We ran LDA on monoclinic HfO2 (P21/c) with uncompensated O vacancies on 6.25% of O sites (no external stress, supercell composition Hf32O60) (remark: not checked against measurements) and found that its mean static permittivity (at fixed strain) is 18.3, its mean optical permittivity is 6.07, its lowest principal static permittivity (at fixed strain) is 14.5, its middle principal static permittivity (at fixed strain) is 19.1 and its highest principal static permittivity (at fixed strain) is 21.2.
When polar orthorhombic (Pca21) Hf0.5Zr0.5O2 with Ti on 6.25% of the cation sites ((111) film at +3% biaxial strain, one quasi-random Hf15Zr15Ti2O64 cell) is calculated with r2SCAN+rVV10 (remark: not checked against measurements; linear only in small fields), the mean static permittivity (at fixed strain) is 35.6, the static permittivity normal to the film (at fixed strain) is 35.9, the static permittivity along the long axis a (at fixed strain) is 22.5, the static permittivity along b (at fixed strain) is 34.1 and the static permittivity along the polar axis c (at fixed strain) is 50.1.
When P42/nmc tetragonal ZrO2, Y on 18.8% of cation sites, compensating O vacancies on 4.69% of O sites (fully relaxed, single Zr26Y6O61 SQS) is calculated with HSE06 (remark: the same calculation in r2SCAN+rVV10 missed its lab check; the tetragonal cell is distorted, and is tetragonal only on average; nearer to cubic than to tetragonal), the mean static permittivity (at fixed strain) is 30.9, the lowest principal static permittivity (at fixed strain) is 28.3, the middle principal static permittivity (at fixed strain) is 31.3 and the highest principal static permittivity (at fixed strain) is 33.2.
We ran r2SCAN+rVV10 on monoclinic P21/c Hf0.5Zr0.5O2 with 12.5% cation-site Gd doping and 3.12% of O sites vacant for charge compensation (Hf14Zr14Gd4O62 SQS supercell, one configuration, matched to the polar phase's (001) plane at -2% biaxial strain, own lowest-energy orientation) (remark: not checked against measurements) and found that its mean static permittivity (at fixed strain) is 17.6, its static permittivity normal to the film (at fixed strain, with its long axis along the film's normal and its twofold axis in the film's plane) is 15.7, its mean optical permittivity is 4.65, its lowest principal static permittivity (at fixed strain) is 15.5, its middle principal static permittivity (at fixed strain) is 18.3 and its highest principal static permittivity (at fixed strain) is 19.1.
We ran r2SCAN+rVV10 on monoclinic (P21/c) Hf0.5Zr0.5O2 with Y on 6.25% of the cation sites and compensating vacancies on 1.56% of the O sites (clamped to the polar phase's (001) plane at +2% biaxial strain, in its own lowest orientation, one quasi-random Hf15Zr15Y2O63 cell) (remark: not checked against measurements) and found that its mean static permittivity (at fixed strain) is 18.1, its static permittivity normal to the film (at fixed strain, with its long axis in the film's plane and its twofold axis in the film's plane) is 20.2, its mean optical permittivity is 4.62, its lowest principal static permittivity (at fixed strain) is 15.6, its middle principal static permittivity (at fixed strain) is 18.4 and its highest principal static permittivity (at fixed strain) is 20.2.
When the Sr3Zr2O7 member of the Ruddlesden-Popper homologous series ((001) film at +2% biaxial strain, space group Cmc21, the ideal Ruddlesden-Popper cell's axes a ≤ b, single domain at 0 K and fixed strain) is calculated with r2SCAN+rVV10 with PBEsol's Born charges and ε∞ (remark: not checked against measurements; the cell is polar, so this may be a frozen ferroelectric's response), the mean static permittivity is 32.8, the static permittivity normal to the film is 17.1, the static permittivity along a is 40.7, the static permittivity along b is 40.7 and the static permittivity along c is 17.1.
When P42/nmc tetragonal HfO2, Be on 3.12% of cation sites, compensating O vacancies on 1.56% of O sites (Hf31BeO63 SQS supercell, one configuration, matched to the polar phase's (111) plane at 0% biaxial strain, own lowest-energy orientation) is calculated with PBEsol (remark: the same calculation in r2SCAN+rVV10 missed its lab check; the tetragonal cell is distorted, and is tetragonal only on average; linear only in small fields; the atoms moved further after the cell was relaxed, which leaves some stress), the mean static permittivity (at fixed strain) is 48.6, the static permittivity normal to the film (at fixed strain, with its fourfold axis at about 55° to the film's normal) is 60.0, the lowest principal static permittivity (at fixed strain) is 20.8, the middle principal static permittivity (at fixed strain) is 48.9 and the highest principal static permittivity (at fixed strain) is 76.0.
When perovskite BaTiO3 with 2 Nb for Ti and 1 Ba vacancy in 8 formula units (lowest arrangement found, stress-free, space group Cm, pseudocubic axes a ≤ b ≤ c, single domain at 0 K and fixed strain) is calculated with LDA (remark: the same calculation in r2SCAN+rVV10 missed its lab check; the cell is polar, so this may be a frozen ferroelectric's response), the mean static permittivity is 113, the static permittivity along a is 129, the static permittivity along b is 129 and the static permittivity along c is 82.0.
When rutile TiO2 with 1 Ba for Ti and 1 O vacancy in 8 formula units (lowest arrangement found, stress-free, space group Cm, the ideal rutile cell's axes a ≤ b, single domain at 0 K and fixed strain) is calculated with r2SCAN+rVV10 with PBEsol's Born charges and ε∞ (remark: this method missed its lab check; the rutile cell is partly reconstructed; undoped rutile TiO2 comes out much too soft), the mean static permittivity is 25.8, the static permittivity along a is 24.4, the static permittivity along b is 24.4 and the static permittivity along c is 28.5.
We ran r2SCAN+rVV10 on P42/nmc ZrO2 containing 3.12 cation% Ge and non-compensating O vacancies on 3.12% of the O sublattice (fully relaxed, single Zr31GeO62 SQS) (remark: this method missed its lab check) and found that its mean static permittivity (at fixed strain) is 44.7, its lowest principal static permittivity (at fixed strain) is 20.2, its middle principal static permittivity (at fixed strain) is 55.0 and its highest principal static permittivity (at fixed strain) is 59.0.
When monoclinic P21/c Hf0.5Zr0.5O2 (Hf16Zr16O64 SQS supercell, one configuration, matched to the polar phase's (111) plane at -1% biaxial strain, own lowest-energy orientation) is calculated with r2SCAN+rVV10 (remark: not checked against measurements; the monoclinic phase is strongly distorted), the mean static permittivity (at fixed strain) is 22.5, the static permittivity normal to the film (at fixed strain, with its long axis at about 55° to the film's normal, its twofold axis at about 55° to the film's normal and the normal within its acute angle) is 20.8, the mean optical permittivity is 4.71, the lowest principal static permittivity (at fixed strain) is 15.7, the middle principal static permittivity (at fixed strain) is 22.0 and the highest principal static permittivity (at fixed strain) is 29.9.
When tetragonal P42/nmc ZrO2 with Ce substituting 6.25% of the cations (Zr30Ce2O64 SQS supercell, one configuration, matched to the polar phase's (111) plane at -2% biaxial strain, own lowest-energy orientation) is calculated with PBEsol (remark: the same calculation in r2SCAN+rVV10 missed its lab check; functionals disagree widely), the mean static permittivity (at fixed strain) is 48.5, the static permittivity normal to the film (at fixed strain, with its fourfold axis at about 55° to the film's normal) is 66.2, the lowest principal static permittivity (at fixed strain) is 20.8, the middle principal static permittivity (at fixed strain) is 41.5 and the highest principal static permittivity (at fixed strain) is 83.1.
We ran LDA on t-phase HfO2 (P42/nmc) doped with 12.5% Ta (cation-site basis) and 6.25% N (anion-site basis) (fully relaxed, single Hf28Ta4O60N4 SQS) (remark: the same calculation in r2SCAN+rVV10 missed its lab check; the tetragonal cell is distorted, and is tetragonal only on average) and found that its mean static permittivity (at fixed strain) is 28.4, its lowest principal static permittivity (at fixed strain) is 21.3, its middle principal static permittivity (at fixed strain) is 30.7 and its highest principal static permittivity (at fixed strain) is 33.1.
When Be-doped rock-salt MgO (2 Be replacing Mg in 16 formula units) (one quasi-random cell, (111) film at 0% biaxial strain, space group Cm, pseudocubic axes a ≤ b ≤ c, single domain at 0 K and fixed strain) is calculated with r2SCAN+rVV10 with PBEsol's Born charges and ε∞ (remark: this method missed its lab check; r2SCAN+rVV10 misses the rise in permittivity seen in real (Be,Mg)O films), the mean static permittivity is 9.70, the static permittivity normal to the film is 9.50, the static permittivity along a is 9.44, the static permittivity along b is 9.44 and the static permittivity along c is 10.2.
We ran LDA on anatase TiO2 co-doped with 2 In substituting for Ti and 2 interstitial Li per 8 formula units (lowest-energy configuration found, relaxed to zero stress, space group P1, parent anatase axes with a ≤ b, single domain at 0 K and constant strain) (remark: the same calculation in r2SCAN+rVV10 missed its lab check) and found that its mean static permittivity is 27.8, its static permittivity along a is 34.7, its static permittivity along b is 28.6 and its static permittivity along c is 20.0.
When monoclinic (P21/c) ZrO2 with La on 6.25% and Al on 6.25% of cation sites and compensating vacancies on 3.12% of O sites (fully relaxed, single Zr28La2Al2O62 SQS) is calculated with HSE06, the mean static permittivity (at fixed strain) is 19.8, the lowest principal static permittivity (at fixed strain) is 17.2, the middle principal static permittivity (at fixed strain) is 20.1 and the highest principal static permittivity (at fixed strain) is 22.0.
When TiO2 in the anatase structure ((100) film at -1% biaxial strain, space group Imma, the ideal anatase cell's axes, single domain at 0 K and fixed strain) is calculated with PBEsol (remark: the same calculation in r2SCAN+rVV10 missed its lab check), the mean static permittivity is 50.9, the static permittivity normal to the film is 72.3, the static permittivity along a is 72.3, the static permittivity along b is 52.1 and the static permittivity along c is 28.1.
We ran PBEsol on CaHfO3 with the perovskite structure (monodomain (110) epilayer at 0 K, +2% equibiaxial strain, Pnma, pseudocubic a ≤ b, fixed-strain boundary conditions) (remark: not checked against measurements) and found that its mean static permittivity is 37.5, its static permittivity normal to the film is 26.5, its static permittivity along a is 26.0, its static permittivity along b is 26.0 and its static permittivity along c is 60.6.
When polar orthorhombic (Pca21) ZrO2 with Mg on 3.12% of the cation sites and compensating vacancies on 1.56% of the O sites (stress-free, one quasi-random Zr31MgO63 cell) is calculated with r2SCAN+rVV10, the mean static permittivity (at fixed strain) is 24.9, the static permittivity along the long axis a (at fixed strain) is 21.1, the static permittivity along b (at fixed strain) is 26.2 and the static permittivity along the polar axis c (at fixed strain) is 27.5.
When monoclinic (P21/c) HfO2 with Al on 12.5% and Ge on 6.25% of cation sites and compensating vacancies on 3.12% of O sites (fully relaxed, single Hf26Al4Ge2O62 SQS) is calculated with LDA, the mean static permittivity (at fixed strain) is 17.5, the lowest principal static permittivity (at fixed strain) is 15.3, the middle principal static permittivity (at fixed strain) is 18.4 and the highest principal static permittivity (at fixed strain) is 19.0.
We ran PBEsol on Pca21-phase Hf0.5Zr0.5O2 with Nb on 12.5% and vacancies on 3.12% of the cation sites, the vacancies compensating the dopant charge (fully relaxed, single Zr14Hf13Nb4O64 SQS) and found that its mean static permittivity (at fixed strain) is 26.7, its static permittivity along the long axis a (at fixed strain) is 23.4, its static permittivity along b (at fixed strain) is 27.8 and its static permittivity along the polar axis c (at fixed strain) is 29.0.
We ran LDA on perovskite BaTiO3 with 1 V_Ti + 2 V_O per 8 f.u. (lowest-energy configuration found, relaxed at zero stress, space group Cm, pseudocubic axes a ≤ b ≤ c, single domain, clamped, 0 K) (remark: the same calculation in r2SCAN+rVV10 missed its lab check; the cell is polar, so this may be a frozen ferroelectric's response) and found that its mean static permittivity is 93.1, its static permittivity along a is 105, its static permittivity along b is 105 and its static permittivity along c is 69.8.
We ran LDA on a rutile cell of 8 TiO2 formula units with 1 Ti replaced with Al and 1 H inserted interstitially (lowest-energy config. found, film: (110), biaxial strain: +2%, SG P1, axes: ideal rutile with a ≤ b, single domain, const. strain, T = 0 K) (remark: the same calculation in r2SCAN+rVV10 missed its lab check; the cell is polar, so this may be a frozen ferroelectric's response; undoped rutile TiO2 comes out much too soft) and found that its mean static permittivity is 163, its static permittivity normal to the film is 81.2, its static permittivity along a is 87.9, its static permittivity along b is 93.7 and its static permittivity along c is 309.
When SrTiO3 perovskite with 1 Mg on Ti sites and 1 oxygen vacancy per 8 f.u. (most stable configuration found, fully relaxed, P1 symmetry, pseudocubic a ≤ b ≤ c, clamped single-domain values at 0 K) is calculated with PBEsol (remark: the same calculation in r2SCAN+rVV10 missed its lab check; a very soft mode makes the permittivity uncertain along one axis; functionals disagree over twofold along one direction; the cell is polar, so this may be a frozen ferroelectric's response; omits the quantum motion that keeps real SrTiO3 non-polar), the mean static permittivity is 510, the static permittivity along a is 230, the static permittivity along b is 203 and the static permittivity along c is 1090.